formula, case, method, remark, result
cyclo[C(CH3)(SiI)CHCHCHCH] adsorbed on Si-terminated ZrSi2(021) (axes c < a < b), -, rev-vdW-DF2, -, net adsorbate charge (Bader partitioning of the electron density) -1.28 e; ΔΦ (after minus before adsorption) at one adsorbate per 0.92 nm² -0.68 eV; highest adsorbate normal-mode frequency (harmonic approximation) 3110 cm^-1
NbCl5 adsorbed on Ru(0001) precovered with 1 ML H in fcc hollows, "molecular adsorption, coverage 0.99 nm⁻²", r2SCAN+rVV10, -, Bader net charge on the adsorbed molecule or its fragments -0.12 e; adsorbate-induced work function change -0.04 eV
hexafluoroacetylacetone (enol) adsorbed on bare RuO2(110), "molecular adsorption, coverage 0.85 nm⁻²", r2SCAN+rVV10, "the slab's magnetism is unchecked; the slab's magnetism is probably much exaggerated; at best metastable, as a reacted form is lower in r2SCAN+rVV10", Bader net charge on the adsorbed molecule or its fragments 0.00 e; adsorbate-induced work function change 0.20 eV; size of the Hirshfeld-partitioned spin moment on the adsorbed species 0.13 μB
ZnEt2 adsorbed on bare rutile SnO2(110), "molecular adsorption, coverage 0.78 nm⁻²", r2SCAN+rVV10, "the gap nearly closes, so it's sensitive to the cell and method; at best metastable, as a reacted form is lower in r2SCAN+rVV10", Bader net charge on the adsorbed molecule or its fragments 0.76 e; adsorption-induced vacuum level shift -1.56 eV; size of the Hirshfeld-partitioned spin moment on the adsorbed species 0.96 μB
SiMe3(NHSiMe3) adsorbed on α-quartz SiO2(0001) with 9.7 geminal silanols per nm², "coverage 0.70 per nm², intact", r2SCAN+rVV10, -, Bader net charge on the adsorbed molecule or its fragments 0.09 e; adsorption-induced vacuum level shift -0.53 eV
CHCHCHC adsorbed on the Rh (111) facet, -, rev-vdW-DF2, -, net adsorbate charge (Bader partitioning of the electron density) -0.52 e; ΔΦ (after minus before adsorption) at one adsorbate per 1.01 nm² -0.61 eV; highest adsorbate normal-mode frequency (harmonic approximation) 3067 cm^-1
Ta(cyclo[CCHCHCHCH]) adsorbed on Al-terminated Al3Ta(110), -, rev-vdW-DF2, -, net adsorbate charge (Bader partitioning of the electron density) -0.85 e; ΔΦ (after minus before adsorption) at one adsorbate per 1.4 nm² -0.05 eV; highest adsorbate normal-mode frequency (harmonic approximation) 3143 cm^-1
CH3CHCHC on the mixed aluminum/iridium-terminated IrAl (110) surface, -, rev-vdW-DF2, -, net adsorbate charge (Bader partitioning of the electron density) -0.95 e; ΔΦ (after minus before adsorption) at one adsorbate per 1.02 nm² -0.65 eV; highest adsorbate normal-mode frequency (harmonic approximation) 3012 cm^-1
adsorbed cyclo-C(CHC)CHCHCHCH on the (111) surface of nickel, -, rev-vdW-DF2, -, net adsorbate charge (Bader partitioning of the electron density) -0.73 e; ΔΦ (after minus before adsorption) at one adsorbate per 0.85 nm² -1.05 eV; highest adsorbate normal-mode frequency (harmonic approximation) 3096 cm^-1
Ti(CH3C(CH2)CH3)Cl3 adsorbed on Al-terminated γ-TiAl(110), -, rev-vdW-DF2, "some starts fell apart, so it may be short-lived", net adsorbate charge (Bader partitioning of the electron density) -2.37 e; ΔΦ (after minus before adsorption) at one adsorbate per 1.37 nm² 0.24 eV; highest adsorbate normal-mode frequency (harmonic approximation) 3003 cm^-1
Ru(CO) adsorbed on Al-terminated RuAl(100), -, rev-vdW-DF2, -, net adsorbate charge (Bader partitioning of the electron density) -1.90 e; ΔΦ (after minus before adsorption) at one adsorbate per 1.07 nm² 1.24 eV; highest adsorbate normal-mode frequency (harmonic approximation) 1934 cm^-1
"Sn(NMe2)4 adsorbed on Mo(110), with half a layer of O in threefold hollows (2×1)", "molecular adsorption, coverage 0.89 nm⁻²", r2SCAN+rVV10, -, Bader net charge on the adsorbed molecule or its fragments 0.24 e; adsorbate-induced work function change -1.18 eV
CNMe adsorbed on bare Cu(111), "molecular adsorption, coverage 1.14 nm⁻²", r2SCAN+rVV10, -, Bader net charge on the adsorbed molecule or its fragments -0.25 e; adsorbate-induced work function change -0.90 eV
F2 on a free-standing MoS2 monolayer, "molecular adsorption, coverage 0.72 nm⁻²", r2SCAN+rVV10, "at best metastable, as a reacted form is lower in r2SCAN+rVV10", Bader net charge on the adsorbed molecule or its fragments -0.02 e; adsorption-induced vacuum level shift 0.00 eV
NO adsorbate on non-crystalline InGaZnO4 with an areal density of 6.9 OH groups per nm², "molecular adsorption, coverage 0.86 nm⁻²", r2SCAN+rVV10, "one small patch, and a learned potential made the glass; the surface is metastable, as it has a lower form", Bader net charge on the adsorbed molecule or its fragments -0.07 e; adsorption-induced vacuum level shift 0.01 eV; size of the Hirshfeld-partitioned spin moment on the adsorbed species 0.92 μB
TiHI3 on Al-terminated Al3Ti(110), -, rev-vdW-DF2, -, net adsorbate charge (Bader partitioning of the electron density) -1.37 e; ΔΦ (after minus before adsorption) at one adsorbate per 1.4 nm² 0.23 eV; highest adsorbate normal-mode frequency (harmonic approximation) 1335 cm^-1
"Mo(C6H6)2 on O-precovered W(110) (half monolayer, threefold hollows, 2×1 periodicity)", "molecular adsorption, coverage 0.88 nm⁻²", r2SCAN+rVV10, -, Bader net charge on the adsorbed molecule or its fragments 0.46 e; adsorbate-induced work function change -2.13 eV; size of the Hirshfeld-partitioned spin moment on the adsorbed species 0.51 μB
"HfCp(NMe2)3 adsorbed on TiN(111), with a full layer of O in the places of the next N", "molecular adsorption, coverage 0.68 nm⁻²", r2SCAN+rVV10, an idealized termination; a bond of the surface opens, Bader net charge on the adsorbed molecule or its fragments 0.30 e; adsorbate-induced work function change -2.18 eV
"N(CH3)2 on the Si-precovered (15.7 atoms nm⁻²), Si-terminated tetragonal MoSi2(112) surface", slab area 1.65 × 10⁻¹⁴ cm² per cell, rev-vdW-DF2, the surface itself rearranges; the layer rearranges into a lower form than its reference; the search may have missed a lower arrangement of the layer; the layer is metastable, net adsorbate charge (Bader partitioning of the electron density) -0.74 e; change in work function due to adsorption -0.16 eV; highest adsorbate normal-mode frequency (harmonic approximation) 2996 cm^-1
HfCl4 adsorbed on the bare (111) facet of Pt, "molecular adsorption, coverage 0.94 nm⁻²", r2SCAN+rVV10, -, Bader net charge on the adsorbed molecule or its fragments 0.16 e; adsorbate-induced work function change 0.05 eV
atomic H adsorbed on Al-terminated θ-CuAl2(001) precovered with 13.7 O per nm², slab area 1.46 × 10⁻¹⁴ cm² per cell, rev-vdW-DF2, the surface itself rearranges; the layer rearranges into a lower form than its reference; the layer has a lower arrangement that the search missed; may include a further rebuilding of the surface, net adsorbate charge (Bader partitioning of the electron density) -0.58 e; change in work function due to adsorption -0.01 eV; highest adsorbate normal-mode frequency (harmonic approximation) 1542 cm^-1
NH3 adsorbed on bare NiAl(110), "coverage 1.08 per nm², intact", r2SCAN+rVV10, -, Bader net charge on the adsorbed molecule or its fragments -0.04 e; adsorbate-induced work function change -1.09 eV
SiCl3 adsorbed on Si-terminated IrSi(011) (axes b < a < c), -, rev-vdW-DF2, "some starts fell apart, so it may be short-lived", net adsorbate charge (Bader partitioning of the electron density) 0.07 e; ΔΦ (after minus before adsorption) at one adsorbate per 1.57 nm² 0.05 eV; highest adsorbate normal-mode frequency (harmonic approximation) 524 cm^-1
H2S adsorbed on the bare (110) facet of Nb, "molecular adsorption, coverage 0.81 nm⁻²", r2SCAN+rVV10, "at best metastable, as a reacted form is lower in r2SCAN+rVV10", Bader net charge on the adsorbed molecule or its fragments -0.34 e; adsorbate-induced work function change -0.52 eV
IrO(acac) on Ir(211), acac: acetylacetonate, rev-vdW-DF2, -, net adsorbate charge (Bader partitioning of the electron density) -0.88 e; ΔΦ (after minus before adsorption) at one adsorbate per 1.09 nm² -0.68 eV; highest adsorbate normal-mode frequency (harmonic approximation) 3083 cm^-1
Ti(CH3)2Cp adsorbed on Si-terminated C49-TiSi2(021) (axes a < c < b), -, rev-vdW-DF2, -, net adsorbate charge (Bader partitioning of the electron density) -0.08 e; ΔΦ (after minus before adsorption) at one adsorbate per 1.36 nm² -0.70 eV; highest adsorbate normal-mode frequency (harmonic approximation) 3155 cm^-1
"OH adsorbed on bare cubic TaN(100), distorted", "coverage 0.65 per nm², intact", r2SCAN+rVV10, "the thin slab distorts; the surface is metastable, as it has a lower form", Bader net charge on the adsorbed molecule or its fragments -0.62 e; adsorbate-induced work function change 0.06 eV; size of the Hirshfeld-partitioned spin moment on the adsorbed species 0.00 μB
atomic C adsorbate/CoAl(110) (mixed Al/Co termination), -, rev-vdW-DF2, -, net adsorbate charge (Bader partitioning of the electron density) -1.15 e; ΔΦ (after minus before adsorption) at one adsorbate per 0.91 nm² 0.04 eV; highest adsorbate normal-mode frequency (harmonic approximation) 687 cm^-1
C2H6 adsorbed on bare GaN(10-10), "coverage 1.01 per nm², intact", r2SCAN+rVV10, -, Bader net charge on the adsorbed molecule or its fragments 0.01 e; adsorption-induced vacuum level shift -0.43 eV
"CoCp(CO)2 adsorbed on bare CoSi2(111), ending in a Si-Co-Si trilayer", "molecular adsorption, coverage 0.91 nm⁻²", r2SCAN+rVV10, "partly dissociated, with a bond stretched by over 18%", Bader net charge on the adsorbed molecule or its fragments -0.18 e; adsorbate-induced work function change -1.16 eV
cyclo[CH(SiI)CHCHCHCH]* on Ni-terminated δ-Ni2Si(100) (b < a < c setting), -, rev-vdW-DF2, -, net adsorbate charge (Bader partitioning of the electron density) -0.15 e; ΔΦ (after minus before adsorption) at one adsorbate per 1.05 nm² -0.55 eV; highest adsorbate normal-mode frequency (harmonic approximation) 3064 cm^-1
"Ga(NMe2)3 adsorbed on fluorinated bixbyite In2O3(111), with 10.1 F per nm²", "molecular adsorption, coverage 0.56 nm⁻²", r2SCAN+rVV10, "the gap nearly closes, so it's sensitive to the cell and method; one of several forms of this termination; a bond of the surface opens", Bader net charge on the adsorbed molecule or its fragments 0.49 e; adsorption-induced vacuum level shift -0.92 eV